When Cu3TlO4 (Fm-3m) is calculated with r²SCAN+U, the bulk modulus B is 141 GPa.
When WO3 (R3c) is calculated with r²SCAN+rVV10, the mass density is 7.47 g/cm³, the decomposition energy ΔEd (compound minus competing phases) is 11 meV atom⁻¹ and the atomization energy per atom is 6.53 eV atom⁻¹. As measured, WO3 (P21/c) has a cohesive energy of 2439.8 kJ/mol (enthalpy of atomisation at 298.15 K). As measured, WO3 (monoclinic, P21/c) has a density of 7.2 g/cm³.
When the PtPdMn2 (131) surface (Cmmm) is calculated with DFT (r2SCAN), the specific surface energy is 1.93 J m⁻².
We ran r²SCAN+rVV10 on Al3Si4Sb3 (P3) and found that its volume per atom is 25.5 Å³ per atom.